First-principles data

Q: What does r²SCAN+rVV10 with HSE06 band edges give for the Ni₃Sn₄(001)/SnF₃(100) interface (remark: this method failed a lab check: a barrier's change between two metals on one substrate)?
A: The electron barrier is 0.753 eV and the hole barrier is 3.22 eV.

Q: What does r²SCAN+rVV10 with HSE06 band edges give for P-3m1 Tm2O2S(0001) on P63/mmc MoSe2(0001) (remark: 4f levels left out)?
A: The valence offset (film less substrate) is -0.366 eV and the conduction offset (film less substrate) is 2.36 eV.

Task: estimate the r²SCAN+rVV10 result for Bi(0001) on KMgF3(110) (cubic perovskite structure) (remark: this method failed a lab check: a work of adhesion's change between two substrates).
Answer: work of separation 0.230 J/m², work of adhesion (at most twice the metal's surface energy) 0.233 J/m² and contact angle 105 degrees

Q: What does r²SCAN+rVV10 give for V₃Si(100) on TiC(100), lattice match 2?
A: The work of separation is 3.14 J/m², the shortest distance across is 1.97 Å and the contact potential is -0.218 eV.

Task: estimate the r²SCAN+rVV10 with HSE06 band edges result for Sb₂Se₃(100) grown on cubic GeTe(100).
Answer: valence offset (film less substrate) -1.24 eV and conduction offset (film less substrate) -0.183 eV

Task: estimate the r²SCAN+rVV10 result for Re(0001)/anti-anatase-type Mo₂N(100).
Answer: work of separation 4.29 J/m², work of adhesion (at most twice the metal's surface energy) 4.29 J/m², contact angle 70.2 degrees and spacing 2.15 Å

Task: estimate the r²SCAN+rVV10 with HSE06 band edges result for a ZrS₂/HfNBr van der Waals heterostructure.
Answer: electron barrier from the lower sheet into the upper -1.01 eV

Task: estimate the r2SCAN result for the WSi₂/InAs(001) contact.
Answer: interface energy 2.16 J/m²

Q: What does HSE06 with r²SCAN's spin-orbit shift give for a MoSe₂/CdPSe₃ van der Waals heterostructure?
A: The computed lower sheet's gap is 2.37 eV and the computed upper sheet's gap is 1.79 eV.

Task: estimate the r²SCAN+rVV10 result for B1 ZnO.
Answer: shear modulus 78 GPa and Young's modulus 206 GPa
When ZnO (P63mc) is measured, the shear modulus is 47 GPa and the Young's modulus is 125 GPa (ceramic, approximate, extrapolated to zero porosity, ultrasonic velocity).

Q: What does r²SCAN+rVV10 give for Na₂Se(110) on Lu₂Ti₂O₇(110)?
A: The work of separation is 0.753 J/m², the shortest distance across is 2.26 Å and the interface dipole is 0.304 eV.

Q: What does r²SCAN+rVV10 with HSE06 band edges give for the HoTl(111)/monoclinic ZrO₂(110) interface (remark: this method failed a lab check: a barrier's change between two metals on one substrate; 4f levels left out)?
A: The electron barrier is 0.576 eV and the hole barrier is 4.63 eV.

Task: estimate the r²SCAN+rVV10 result for NbIr(100) on InSe(0001) [P-6m2] (remark: this method failed a lab check: work of separation).
Answer: work of separation 1.86 J/m²

Task: estimate the HSE06 with spin–orbit coupling result for the MgTe/MgTe₀.₆₈₇₅S₀.₃₁₂₅ heterojunction (substrate: Zn₀.₅Cd₀.₅Te(001)).
Answer: electron barrier from the first layer into the second -0.406 eV, hole barrier from the first layer into the second 0.0906 eV, computed first layer's gap 3.02 eV and computed second layer's gap 2.71 eV

Task: estimate the r²SCAN+rVV10 result for Fm-3m Al(111) on P-3m1 Ba5Ta4O15(0001).
Answer: shortest distance across 1.91 Å and interface dipole 2.26 eV

Task: estimate the r²SCAN+rVV10 with HSE06 band edges result for Fm-3m Co(111) on I-42d CuBS2(103) (remark: this method failed a lab check: a barrier's change between two metals on one substrate).
Answer: electron barrier 1.23 eV and hole barrier 1.50 eV